Computed values

When ordered GaP0.5Sb0.5 (P3m1, no. 156) (on the lattice of In2PSb) is calculated with MACE-MPA-0 (machine-learned potential), the lowest ω_opt(Γ) (< 0 if imaginary) is 67.57 cm⁻¹.
When VNbC2 (P-6m2) is calculated with GGA-PBE, the lowest ω_opt(Γ) (< 0 if imaginary) is 184.9 cm⁻¹.
We ran GGA-PBE on KBiO2 (R-3m) and found that its lowest ω_opt(Γ) (< 0 if imaginary) is -66.53 cm⁻¹.
We ran PET-OMat-S (machine-learned potential) on AuAg3Sn4 (C2/m) (remark: doubtful: it relaxed to a cell whose proportions differ from the given one's by over 8%) and found that its lowest ω_opt(Γ) (< 0 if imaginary) is 40.70 cm⁻¹.
We ran PET-OMat-S (machine-learned potential) on PbCdSeTe (R3m, no. 160) and found that its lowest ω_opt(Γ) (< 0 if imaginary) is 43.83 cm⁻¹.
When Sr2NbSnO6 (P4/mmm, no. 123) is calculated with PW91, the lowest ω_opt(Γ) (< 0 if imaginary) is -116.9 cm⁻¹.
We ran MACE-MPA-0 (machine-learned potential) on PtCuAl (Fmmm, no. 69) and found that its lowest ω_opt(Γ) (< 0 if imaginary) is 38.77 cm⁻¹.
We ran GGA-PBEsol on 2H-copper(I) aluminate (P63/mmc, no. 194) (-1.5% uniaxial strain along [0001]) and found that its lowest ω_opt(Γ) (< 0 if imaginary) is 66.09 cm⁻¹.
When CdHg2SeTe2 (P3m1, no. 156) (+1.8% shear strain between [1-100] and [11-20]) is calculated with PET-OMAD-S+D3(BJ) (machine-learned potential), the lowest ω_opt(Γ) (< 0 if imaginary) is 11.94 cm⁻¹.
When LaCuOSe (lanthanum copper oxyselenide) (P4/nmm, no. 129) (+1% biaxial strain in the (001) plane) is calculated with GGA-PBE, the lowest ω_opt(Γ) (< 0 if imaginary) is 37.42 cm⁻¹, the average high-frequency dielectric constant is 8.137 and the direction-averaged n(0) is 2.853.
When Na2MnSnTe4 (Cm, no. 8) is calculated with MACE-MPA-0 (machine-learned potential), the lowest ω_opt(Γ) (< 0 if imaginary) is 33.36 cm⁻¹.
When gray arsenic (R-3m, no. 166) (+2.4% uniaxial strain along [1-100], other dimensions held) is calculated with PBE+D3(BJ), the lowest ω_opt(Γ) (< 0 if imaginary) is 150.0 cm⁻¹.
We ran PET-OMat-S (machine-learned potential) on ordered Ta5Ge1.5Si1.5 (Fmm2, no. 42) and found that its lowest ω_opt(Γ) (< 0 if imaginary) is 100.6 cm⁻¹.
When ordered Hf0.25Zr0.75S2 (I-42m, no. 121) is calculated with MACE-MPA-0 (machine-learned potential), the lowest ω_opt(Γ) (< 0 if imaginary) is -54.52 cm⁻¹.
We ran GGA-PBE on ordered Ge0.2Si0.8C (I-4m2, no. 119) and found that its lowest ω_opt(Γ) (< 0 if imaginary) is 182.6 cm⁻¹.
We ran SevenNet-l3i5 (machine-learned potential) on VWO5 (I4mm, no. 107) and found that its lowest ω_opt(Γ) (< 0 if imaginary) is -434.6 cm⁻¹.
We ran MACE-MPA-0 (machine-learned potential) on HgSb3 (Pm-3m, no. 221) and found that its lowest ω_opt(Γ) (< 0 if imaginary) is -73.27 cm⁻¹.
We ran SevenNet-0 (machine-learned potential) on NaHgAs (P4/nmm, no. 129) (remark: doubtful: it relaxed to a cell whose proportions differ from the given one's by over 8%) and found that its lowest ω_opt(Γ) (< 0 if imaginary) is -39.44 cm⁻¹.
When TaV4CN4 (P3m1, no. 156) is calculated with MACE-MPA-0 (machine-learned potential), the lowest ω_opt(Γ) (< 0 if imaginary) is 67.32 cm⁻¹.
When MgI2 (magnesium iodide) (R-3m, no. 166) (-1.6% biaxial strain in the (0001) plane) is calculated with SevenNet-l3i5+D3(BJ) (machine-learned potential), the lowest ω_opt(Γ) (< 0 if imaginary) is 58.49 cm⁻¹.
We ran GGA-PBE on Sc2InN3 (Immm, no. 71) and found that its lowest ω_opt(Γ) (< 0 if imaginary) is 129.3 cm⁻¹, its average high-frequency dielectric constant is 9.550 and its direction-averaged n(0) is 3.090.
We ran PET-MAD-S 1.6 (machine-learned potential) on Sn4Ge2Se3Te3 (P2/m, no. 10) and found that its lowest ω_opt(Γ) (< 0 if imaginary) is -100.8 cm⁻¹.
We ran PET-MAD-S 1.6 (machine-learned potential) on Cu3TaAs2I2 (Cmm2, no. 35) (at 3 GPa) and found that its lowest ω_opt(Γ) (< 0 if imaginary) is 52.37 cm⁻¹.
When GeSi7 (Pm) (+1.5% shear strain between [010] and [100]) is calculated with GFN1-xTB (tight binding), the lowest ω_opt(Γ) (< 0 if imaginary) is 73.92 cm⁻¹.
We ran PET-MAD-S 1.6+D3(BJ) (machine-learned potential) on In3GaTe4 (Pm) and found that its lowest ω_opt(Γ) (< 0 if imaginary) is 35.29 cm⁻¹.
When TiZrN2 (P4/mmm) (at 4 GPa) is calculated with GGA-PBE, the lowest ω_opt(Γ) (< 0 if imaginary) is 221.1 cm⁻¹.
When a sheet of ordered W0.5Mo0.5S2 (+0.75% biaxial strain in its plane) is calculated with PET-OMat-S (machine-learned potential), the lowest ω_opt(Γ) (< 0 if imaginary) is 140.7 cm⁻¹.
We ran GGA-PBE on YAlN2 (R-3m, no. 166) (on the lattice of ScAlN2) and found that its lowest ω_opt(Γ) (< 0 if imaginary) is 218.8 cm⁻¹.
When Y2AsPSe8 (I-4m2) is calculated with SevenNet-l3i5 (machine-learned potential), the lowest ω_opt(Γ) (< 0 if imaginary) is -30.79 cm⁻¹.
We ran PET-OMat-S+D3(BJ) (machine-learned potential) on CaReH9 (P63/mmc, no. 194) and found that its lowest ω_opt(Γ) (< 0 if imaginary) is -36.04 cm⁻¹.
We ran PET-MAD-S 1.6 (machine-learned potential) on B2 NiAl (Pm-3m) (-0.8% biaxial strain in the (110) plane) and found that its lowest ω_opt(Γ) (< 0 if imaginary) is 303.0 cm⁻¹.
When Li2AuGa (F-43m) is calculated with GGA-PBE, the lowest ω_opt(Γ) (< 0 if imaginary) is 125.0 cm⁻¹.